Task: estimate the RPBE//r2SCAN+rVV10 result for the reaction SiCl2(g) + H* → SiHCl2* (insertion in a surface bond) at a surface Si atom on Si(001)-(2×1)-H surface with the in-plane lattice strained +1.5% from its unstrained value (2.44 nm² slab cell) (remark: not checked against measurements).
Answer: ΔE‡ (from the adsorbed state) 0.49 eV, ΔE‡ measured from the infinitely separated reactants 0.73 eV, backward reaction barrier 1.82 eV and overall barrier height, largest energy difference between any state and a later, higher one 0.73 eV

Task: estimate the transition-state theory on optB88-vdW//r2SCAN+rVV10 result for tetrakis(tert-butoxo)hafnium adsorbed on a full inhibitor layer of acetic acid (bound by AcOH → C2H3O2* + ½ H2; 6.7 per nm²), less one molecule per cell, on clean Cu(111) surface (lateral cell area: 1.48 nm²) (remark: not checked against measurements; with estimated vibrations).
Answer: log10 of the molecular desorption rate constant in s⁻¹ at 150 °C 9.1, log10 of the molecular desorption rate constant in s⁻¹ at 250 °C 11.4 and log10 of the molecular desorption rate constant in s⁻¹ at 350 °C 12.9

Q: What does rev-vdW-DF2//r2SCAN+rVV10 give for the reaction [C4H7O]* + MoF6 → F* + [C4H7O]MoF5* at a full inhibitor layer of butanal (bound by butanal → C4H7O* + ½ H2; 5.6 per nm²) on bare TiN(100) (1.78 nm² cell) (remark: not checked against measurements; from a constrained structure, not a true saddle; the top may be a constrained point on the way into the layer)?
A: The transition-state level, with the zero of energy at the separated reactants is 0.24 eV.

Task: estimate the ωB97X-D3(BJ) result for gaseous V(NEtMe)⁻ (quartet, anion of: (ethylmethylamido)vanadium).
Answer: net Hirshfeld charge on the V atom -0.58 e, stockholder (Hirshfeld) charge on the ethyl(methyl)amido ligand -0.42 e, Hirshfeld spin on V 2.97 and Hirshfeld spin population on the NEtMe ligand 0.03